First-principles data

Tl2CdSiTe4 (I-42m, no. 121); r2SCAN+rVV10; G-modulus: 13 GPa; Young modulus: 34 GPa
LiCo3O6 (C2/m, no. 12); r²SCAN; G-modulus: 45 GPa; Young modulus: 115 GPa
Pb2Bi2Te5 (P-3m1, no. 164); r2SCAN+rVV10; G-modulus: 21 GPa; Young modulus: 53 GPa
Hg2Cd3TeSe4 (Imm2, no. 44); r2SCAN+rVV10; G-modulus: 14 GPa; Young modulus: 37 GPa